We ran r²SCAN+U on KMn(SO4)2 (C2/m, no. 12) and found that its Curie–Weiss temperature is -20 K.
When Ti2TaW6 (C2/m, no. 12) is calculated with r2SCAN, the interband imaginary permittivity ε″ at 0.5 eV is 104, the interband imaginary permittivity ε″ at 0.75 eV is 67, the interband imaginary permittivity ε″ at 1 eV is 49, the interband imaginary permittivity ε″ at 1.25 eV is 38, the interband imaginary permittivity ε″ at 1.5 eV is 29 and the interband imaginary permittivity ε″ at 2 eV is 24.